SrAg<sub>2</sub>O<sub>2</sub> [#141] by LDA+U -> hole eff. mass (directional harmonic avg.) 0.425 m₀, Hill shear modulus 22.90 GPa, Young's modulus E in the Hill approximation 63.16 GPa, elastic constant C<sub>11</sub> 109.6 GPa, elastic constant C<sub>12</sub> 42.56 GPa